Simulation summary

reaction 5/2 Zr(CH3)2Cp2(g) + Si2Cl6(g) + 10 H2(g) → ZrSi2(s) + 3/2 ZrCl4(g) + 15 C2H4(g) / r²SCAN+rVV10//rev-vdW-DF2 (remark: this method missed its lab check, putting depositions too far uphill) / reaction energy (electronic) 2.67 eV / reaction Gibbs energy at 200 °C with all gaseous species at partial pressures of 1 bar -0.06 eV / reaction Gibbs energy at 300 °C with all gaseous species at partial pressures of 1 bar -0.88 eV / reaction Gibbs energy at 400 °C with all gaseous species at partial pressures of 1 bar -1.64 eV
the reaction RhCp(CO)2(g) + 29/6 O3(g) → Rh(s) + 7 CO2(g) + 5/2 H2O(g) / RPBE//rev-vdW-DF2 (remark: this method missed its lab check, putting depositions too far uphill) / reaction energy (electronic) -37.84 eV / reaction Gibbs energy at 200 °C with all gaseous species at partial pressures of 1 bar -39.74 eV / reaction Gibbs energy at 300 °C with all gaseous species at partial pressures of 1 bar -40.20 eV / reaction Gibbs energy at 400 °C with all gaseous species at partial pressures of 1 bar -40.64 eV
reaction W(CH3)6(g) + 3 chd(g) → W(s) + 3 C6H6(g) + 6 CH4(g), chd: 1,3-cyclohexadiene / RPBE//rev-vdW-DF2 (remark: this method missed its lab check, putting depositions too far uphill) / reaction energy (electronic) -8.59 eV / reaction Gibbs energy at 200 °C with all gaseous species at partial pressures of 1 bar -11.64 eV / reaction Gibbs energy at 300 °C with all gaseous species at partial pressures of 1 bar -12.24 eV / reaction Gibbs energy at 400 °C with all gaseous species at partial pressures of 1 bar -12.82 eV
reaction 2 Ni(PF3)4(g) + 27 AlH3(N(CH3)3)(g) → Ni2Al3(s) + 24 AlF(g) + 27 N(CH3)3(g) + 57/2 H2(g) + 8 PH3(g) / optB88-vdW//rev-vdW-DF2 (remark: this method missed its lab check, putting depositions too far uphill) / reaction energy (electronic) 15.28 eV / reaction Gibbs energy at 200 °C with all gaseous species at partial pressures of 1 bar -25.93 eV / reaction Gibbs energy at 300 °C with all gaseous species at partial pressures of 1 bar -33.94 eV / reaction Gibbs energy at 400 °C with all gaseous species at partial pressures of 1 bar -41.92 eV
reaction Ir(hfac)(CO)2(g) + 4 CH3CH(CH3)OH(g) → Ir(s) + 4 CH3C(CH3)O(g) + 3/2 C2H2(g) + 4 CO(g) + 6 HF(g), hfac: hexafluoroacetylacetonate / r²SCAN+rVV10//rev-vdW-DF2 (remark: this method missed its lab check, putting depositions too far uphill) / reaction energy (electronic) 7.55 eV / reaction Gibbs energy at 200 °C with all gaseous species at partial pressures of 1 bar -1.41 eV / reaction Gibbs energy at 300 °C with all gaseous species at partial pressures of 1 bar -3.08 eV / reaction Gibbs energy at 400 °C with all gaseous species at partial pressures of 1 bar -4.75 eV
reaction Ti(CH3)Cl3(g) + 2 SiH3Cl(g) → TiSi2(s) + CH4(g) + 5 HCl(g) / rev-vdW-DF2 (remark: this method missed its lab check, putting depositions too far uphill) / reaction energy (electronic) 2.36 eV / reaction Gibbs energy at 200 °C with all gaseous species at partial pressures of 1 bar 0.86 eV / reaction Gibbs energy at 300 °C with all gaseous species at partial pressures of 1 bar 0.55 eV / reaction Gibbs energy at 400 °C with all gaseous species at partial pressures of 1 bar 0.23 eV
reaction Co(tmeda)Cl2(g) + 4/7 N2O(g) → Co(s) + 6/7 tmeda(g) + 2/7 HCN(g) + 4/7 CO(g) + 4/7 N2(g) + 2 HCl(g), tmeda: tetramethylethylenediamine / RPBE//rev-vdW-DF2 (remark: this method missed its lab check, putting depositions too far uphill) / reaction energy (electronic) 0.36 eV / reaction Gibbs energy at 200 °C with all gaseous species at partial pressures of 1 bar -1.88 eV / reaction Gibbs energy at 300 °C with all gaseous species at partial pressures of 1 bar -2.27 eV / reaction Gibbs energy at 400 °C with all gaseous species at partial pressures of 1 bar -2.66 eV
reaction 7/3 Ru(s) + Ru(hfac)2(CO)2(g) → 9 C(s) + 10/3 RuF3(g) + 3 CO2(g) + 2 HF(g), hfac: hexafluoroacetylacetonate / RPBE//rev-vdW-DF2 (remark: this method missed its lab check, putting depositions too far uphill) / reaction energy (electronic) 3.42 eV / reaction Gibbs energy at 200 °C with all gaseous species at partial pressures of 1 bar -3.29 eV / reaction Gibbs energy at 300 °C with all gaseous species at partial pressures of 1 bar -4.58 eV / reaction Gibbs energy at 400 °C with all gaseous species at partial pressures of 1 bar -5.86 eV
reaction Pt(CH3)3Cp(g) + 23 O3(g) → Pt(s) + 8 CO2(g) + 23 O2(g) + 7 H2O(g) / rev-vdW-DF2 (remark: this method missed its lab check, putting depositions too far uphill) / reaction energy (electronic) -79.45 eV / reaction Gibbs energy at 200 °C with all gaseous species at partial pressures of 1 bar -88.42 eV / reaction Gibbs energy at 300 °C with all gaseous species at partial pressures of 1 bar -90.39 eV / reaction Gibbs energy at 400 °C with all gaseous species at partial pressures of 1 bar -92.30 eV
the reaction Ni(acac)2(g) + 2 BH3(g) → Ni(s) + 2 BH2OC(CH3)(CHC(CH3)(O))(g) + H2(g), acac: acetylacetonate / optB88-vdW//rev-vdW-DF2 (remark: this method missed its lab check, putting depositions too far uphill) / reaction energy (electronic) -3.84 eV / reaction Gibbs energy at 200 °C with all gaseous species at partial pressures of 1 bar -3.67 eV / reaction Gibbs energy at 300 °C with all gaseous species at partial pressures of 1 bar -3.65 eV / reaction Gibbs energy at 400 °C with all gaseous species at partial pressures of 1 bar -3.63 eV
reaction 11/8 Mo5Si3(s) + MoOCl4(g) → 21/8 Mo3Si(s) + 1/2 SiO2(s) + SiCl4(g) / RPBE//rev-vdW-DF2 (remark: this method missed its lab check, putting depositions too far uphill) / reaction energy (electronic) -2.65 eV / reaction Gibbs energy at 200 °C with all gaseous species at partial pressures of 1 bar -2.41 eV / reaction Gibbs energy at 300 °C with all gaseous species at partial pressures of 1 bar -2.37 eV / reaction Gibbs energy at 400 °C with all gaseous species at partial pressures of 1 bar -2.33 eV
reaction Zr(N(CH3)2)3Cp(g) + 13/2 Al(CH3)3(g) → ZrAl3(s) + 7/2 Al(CH3)2Cp(g) + 3 CH3NCH2(g) + 14 H2(g) / r²SCAN+rVV10//rev-vdW-DF2 (remark: this method missed its lab check, putting depositions too far uphill) / reaction energy (electronic) 11.34 eV / reaction Gibbs energy at 200 °C with all gaseous species at partial pressures of 1 bar 2.88 eV / reaction Gibbs energy at 300 °C with all gaseous species at partial pressures of 1 bar 1.60 eV / reaction Gibbs energy at 400 °C with all gaseous species at partial pressures of 1 bar 0.29 eV
deposition of Mo5Si3(s) from 5 MoO2Cl2(g), 3 SiCl4(g) and 21 H2(g) with release of 22 HCl(g) and 10 H2O(g) / rev-vdW-DF2 (remark: this method missed its lab check, putting depositions too far uphill) / reaction energy (electronic) 8.35 eV / reaction Gibbs energy at 200 °C with all gaseous species at partial pressures of 1 bar 7.07 eV / reaction Gibbs energy at 300 °C with all gaseous species at partial pressures of 1 bar 6.41 eV / reaction Gibbs energy at 400 °C with all gaseous species at partial pressures of 1 bar 5.80 eV
reaction Ru(C6H6)(tmm)(g) + 10 HCHO(g) → Ru(s) + 5 C2H2(g) + 10 CO(g) + 11 H2(g), tmm: trimethylenemethane / rev-vdW-DF2 (remark: this method missed its lab check, putting depositions too far uphill) / reaction energy (electronic) 14.41 eV / reaction Gibbs energy at 200 °C with all gaseous species at partial pressures of 1 bar 2.19 eV / reaction Gibbs energy at 300 °C with all gaseous species at partial pressures of 1 bar 0.13 eV / reaction Gibbs energy at 400 °C with all gaseous species at partial pressures of 1 bar -1.96 eV
the reaction MoO2Br2(g) + 1/2 H2(g) + NH3(g) → MoN(s) + Br2(g) + 2 H2O(g) / optB88-vdW//rev-vdW-DF2 (remark: this method missed its lab check, putting depositions too far uphill) / reaction energy (electronic) 1.42 eV / reaction Gibbs energy at 200 °C with all gaseous species at partial pressures of 1 bar 1.27 eV / reaction Gibbs energy at 300 °C with all gaseous species at partial pressures of 1 bar 1.23 eV / reaction Gibbs energy at 400 °C with all gaseous species at partial pressures of 1 bar 1.19 eV
reaction Mo((CH3)3CN)2(N(CH3)2)2(g) + 4 SiH3Cl(g) → MoSi2(s) + (CH3)3CNH2(g) + CH3C(CH2)CH3(g) + 2 CH3NCH2(g) + 2 SiCl2(g) + 13/2 H2(g) + 1/2 N2(g) / optB88-vdW//rev-vdW-DF2 (remark: this method missed its lab check, putting depositions too far uphill) / reaction energy (electronic) 3.88 eV / reaction Gibbs energy at 200 °C with all gaseous species at partial pressures of 1 bar -1.78 eV / reaction Gibbs energy at 300 °C with all gaseous species at partial pressures of 1 bar -2.83 eV / reaction Gibbs energy at 400 °C with all gaseous species at partial pressures of 1 bar -3.88 eV
reaction HfI4(g) + 1/2 Si2Cl6(g) + 7/2 H2(g) → HfSi(s) + 3 HCl(g) + 4 HI(g) / RPBE//rev-vdW-DF2 (remark: this method missed its lab check, putting depositions too far uphill) / reaction energy (electronic) 5.40 eV / reaction Gibbs energy at 200 °C with all gaseous species at partial pressures of 1 bar 3.89 eV / reaction Gibbs energy at 300 °C with all gaseous species at partial pressures of 1 bar 3.60 eV / reaction Gibbs energy at 400 °C with all gaseous species at partial pressures of 1 bar 3.32 eV
reaction HfI4(g) + 2 SiH2I2(g) → HfSi2(s) + 2 H2(g) + 8 I(g) / optB88-vdW//rev-vdW-DF2 (remark: this method missed its lab check, putting depositions too far uphill) / reaction energy (electronic) 14.78 eV / reaction Gibbs energy at 200 °C with all gaseous species at partial pressures of 1 bar 11.53 eV / reaction Gibbs energy at 300 °C with all gaseous species at partial pressures of 1 bar 10.86 eV / reaction Gibbs energy at 400 °C with all gaseous species at partial pressures of 1 bar 10.18 eV
reaction Co(CH2CHCH2)(CO)3(g) + 2 SiH2I2(g) → CoSi2(s) + 3/2 C2H2(g) + 3 CO(g) + 3 H2(g) + 2 I2(g) / r²SCAN+rVV10//rev-vdW-DF2 (remark: this method missed its lab check, putting depositions too far uphill) / reaction energy (electronic) 7.53 eV / reaction Gibbs energy at 200 °C with all gaseous species at partial pressures of 1 bar 3.02 eV / reaction Gibbs energy at 300 °C with all gaseous species at partial pressures of 1 bar 2.20 eV / reaction Gibbs energy at 400 °C with all gaseous species at partial pressures of 1 bar 1.38 eV
reaction Ni(dmap)2(g) + 2 SiH4(g) → NiSi2(s) + Hdmap(g) + CH3N(CH3)CH2C(CH3)O(g) + 4 H2(g), Hdmap: 1-dimethylamino-2-propanol, dmap: 1-dimethylamino-2-propoxide / rev-vdW-DF2 (remark: this method missed its lab check, putting depositions too far uphill) / reaction energy (electronic) -1.32 eV / reaction Gibbs energy at 200 °C with all gaseous species at partial pressures of 1 bar -3.62 eV / reaction Gibbs energy at 300 °C with all gaseous species at partial pressures of 1 bar -4.06 eV / reaction Gibbs energy at 400 °C with all gaseous species at partial pressures of 1 bar -4.50 eV
reaction 5 Ni(tmeda)Cl2(g) + 13/2 [Al(N(CH3)2)3]2(g) → Ni5Al3(s) + 10 Al(N(CH3)2)2Cl(g) + 5 tmeda(g) + 19 CH3NCH2(g) + 19/2 H2(g), tmeda: tetramethylethylenediamine / rev-vdW-DF2 (remark: this method missed its lab check, putting depositions too far uphill) / reaction energy (electronic) 27.22 eV / reaction Gibbs energy at 200 °C with all gaseous species at partial pressures of 1 bar -3.12 eV / reaction Gibbs energy at 300 °C with all gaseous species at partial pressures of 1 bar -8.55 eV / reaction Gibbs energy at 400 °C with all gaseous species at partial pressures of 1 bar -13.98 eV
reaction 10 HfCp2Cl2(g) + 2 Si2Cl6(g) + 57/2 H2(g) → Hf5Si4(s) + 5 HfCl4(g) + 85/2 C2H2(g) + 15 CH4(g) + 12 HCl(g) / RPBE//rev-vdW-DF2 (remark: this method missed its lab check, putting depositions too far uphill) / reaction energy (electronic) 81.41 eV / reaction Gibbs energy at 200 °C with all gaseous species at partial pressures of 1 bar 49.73 eV / reaction Gibbs energy at 300 °C with all gaseous species at partial pressures of 1 bar 43.33 eV / reaction Gibbs energy at 400 °C with all gaseous species at partial pressures of 1 bar 36.97 eV
reaction 1/2 [Cu(iPr-amd)]2(g) + 1/2 N2O(g) → Cu(s) + CH3CH(CH3)NC(CH3)NC(CH3)CH3(g) + 1/2 N2(g) + 1/2 H2O(g), iPr-amd: N,N'-diisopropylacetamidinate / rev-vdW-DF2 (remark: this method missed its lab check, putting depositions too far uphill) / reaction energy (electronic) -0.84 eV / reaction Gibbs energy at 200 °C with all gaseous species at partial pressures of 1 bar -1.87 eV / reaction Gibbs energy at 300 °C with all gaseous species at partial pressures of 1 bar -2.07 eV / reaction Gibbs energy at 400 °C with all gaseous species at partial pressures of 1 bar -2.26 eV
TiCl4(g) + 3/2 NH3(g) -> TiN(s) + 1/4 NHNH(g) + 4 HCl(g) / r²SCAN+rVV10//rev-vdW-DF2 (remark: this method missed its lab check, putting depositions too far uphill) / reaction energy (electronic) 2.87 eV / reaction Gibbs energy at 200 °C with all gaseous species at partial pressures of 1 bar 1.53 eV / reaction Gibbs energy at 300 °C with all gaseous species at partial pressures of 1 bar 1.33 eV / reaction Gibbs energy at 400 °C with all gaseous species at partial pressures of 1 bar 1.13 eV
reaction Ti(CH3)2Cp2(g) + 4 SiH2I2(g) → TiSi(s) + SiI4(g) + 6 C2H4(g) + 2 SiI2(g) / RPBE//rev-vdW-DF2 (remark: this method missed its lab check, putting depositions too far uphill) / reaction energy (electronic) 2.26 eV / reaction Gibbs energy at 200 °C with all gaseous species at partial pressures of 1 bar -0.53 eV / reaction Gibbs energy at 300 °C with all gaseous species at partial pressures of 1 bar -1.16 eV / reaction Gibbs energy at 400 °C with all gaseous species at partial pressures of 1 bar -1.78 eV
reaction 2 Co(iPr-dad)2(g) + SiHCl3(g) → Co2Si(s) + 21/2 C2H4(g) + 8 HCN(g) + 3 CH4(g) + 3 HCl(g), iPr-dad: 1,4-diisopropyl-1,4-diazabutadiene / rev-vdW-DF2 (remark: this method missed its lab check, putting depositions too far uphill) / reaction energy (electronic) 19.24 eV / reaction Gibbs energy at 200 °C with all gaseous species at partial pressures of 1 bar 0.79 eV / reaction Gibbs energy at 300 °C with all gaseous species at partial pressures of 1 bar -2.62 eV / reaction Gibbs energy at 400 °C with all gaseous species at partial pressures of 1 bar -6.01 eV
reaction [CuI]3(g) → 3 CuI(s) / RPBE//rev-vdW-DF2 (remark: this method missed its lab check, putting depositions too far uphill) / reaction energy (electronic) 0.29 eV / reaction Gibbs energy at 200 °C with all gaseous species at partial pressures of 1 bar 1.19 eV / reaction Gibbs energy at 300 °C with all gaseous species at partial pressures of 1 bar 1.37 eV / reaction Gibbs energy at 400 °C with all gaseous species at partial pressures of 1 bar 1.54 eV
the reaction TaH3Cp2(g) + 2 SiCl4(g) + 25/6 H2(g) → TaSi2(s) + 10/3 CH3CCH(g) + 8 HCl(g) / RPBE//rev-vdW-DF2 (remark: this method missed its lab check, putting depositions too far uphill) / reaction energy (electronic) 8.39 eV / reaction Gibbs energy at 200 °C with all gaseous species at partial pressures of 1 bar 4.69 eV / reaction Gibbs energy at 300 °C with all gaseous species at partial pressures of 1 bar 3.91 eV / reaction Gibbs energy at 400 °C with all gaseous species at partial pressures of 1 bar 3.14 eV
reaction 106/5 CuAl(s) + Cu(acac)2(g) → 37/15 Cu9Al4(s) + 4/3 Al2O3(s) + 13/6 Al4C3(s) + 7/2 CH4(g), acac: acetylacetonate / r²SCAN+rVV10//rev-vdW-DF2 (remark: this method missed its lab check, putting depositions too far uphill) / reaction energy (electronic) -18.86 eV / reaction Gibbs energy at 200 °C with all gaseous species at partial pressures of 1 bar -19.88 eV / reaction Gibbs energy at 300 °C with all gaseous species at partial pressures of 1 bar -20.00 eV / reaction Gibbs energy at 400 °C with all gaseous species at partial pressures of 1 bar -20.13 eV
reaction 3 W(s) + AlH3(N(CH3)3)(g) → AlN(s) + 3 WC(s) + 6 H2(g) / rev-vdW-DF2 (remark: this method missed its lab check, putting depositions too far uphill) / reaction energy (electronic) -3.21 eV / reaction Gibbs energy at 200 °C with all gaseous species at partial pressures of 1 bar -6.76 eV / reaction Gibbs energy at 300 °C with all gaseous species at partial pressures of 1 bar -7.28 eV / reaction Gibbs energy at 400 °C with all gaseous species at partial pressures of 1 bar -7.81 eV
reaction 5 TiCpCl3(g) + 21 SiH3Cl(g) → Ti5Si3(s) + 5 CpH(g) + 18 SiH2Cl2(g) + 11 H2(g) / r²SCAN+rVV10//rev-vdW-DF2 (remark: this method missed its lab check, putting depositions too far uphill) / reaction energy (electronic) 5.42 eV / reaction Gibbs energy at 200 °C with all gaseous species at partial pressures of 1 bar 1.02 eV / reaction Gibbs energy at 300 °C with all gaseous species at partial pressures of 1 bar 0.14 eV / reaction Gibbs energy at 400 °C with all gaseous species at partial pressures of 1 bar -0.73 eV
reaction 5 TaI5(g) + 6 NH3(g) → Ta5N6(s) + 9 H2(g) + 25/2 I2(g) / RPBE//rev-vdW-DF2 (remark: this method missed its lab check, putting depositions too far uphill) / reaction energy (electronic) 11.29 eV / reaction Gibbs energy at 200 °C with all gaseous species at partial pressures of 1 bar 3.98 eV / reaction Gibbs energy at 300 °C with all gaseous species at partial pressures of 1 bar 2.90 eV / reaction Gibbs energy at 400 °C with all gaseous species at partial pressures of 1 bar 1.82 eV